With ωB97X-D3(BJ), we obtain for gaseous (CF3)2CO⁻ (doublet, anion of: hexafluoroacetone) a lowest F Hirshfeld atomic charge of -0.14 e, a most positive Hirshfeld charge on a single F atom of -0.10 e, a lowest C Hirshfeld atomic charge of -0.15 e, a most positive Hirshfeld charge on a single C atom of 0.16 e, a Hirshfeld atomic charge of O of -0.40 e and a lowest integrated spin density on a single F atom (Hirshfeld partitioning) of 0.00. With ωB97X-D3(BJ), we obtain for gaseous n-C3F7⁺ (singlet, cation of: heptafluoropropyl radical) a lowest F Hirshfeld atomic charge of -0.03 e, a most positive Hirshfeld charge on a single F atom of 0.14 e, a lowest C Hirshfeld atomic charge of 0.15 e and a most positive Hirshfeld charge on a single C atom of 0.41 e. Calculations on gaseous Hhfac⁻ (doublet, anion of: hexafluoroacetylacetone (enol)) with ωB97X-D3(BJ) yield a lowest F Hirshfeld atomic charge of -0.12 e, a most positive Hirshfeld charge on a single F atom of -0.09 e, an algebraically smallest Hirshfeld (stockholder) charge on an individual C atom not attached to H of -0.07 e, a highest Hirshfeld atomic charge of any C without C–H bonds of 0.18 e, a stockholder (Hirshfeld) charge on the OH group of -0.10 e and a stockholder (Hirshfeld) charge on the CH group of -0.13 e.